* intermetallic TaMn2Pd9 in I4/mmm, tetragonal, (114) face: r2SCAN E_surf 1.72 J m-2
* intermetallic LaMg2Bi2 in P-3m1, trigonal, (10-11) face: PBEsol E_surf 0.39 J m-2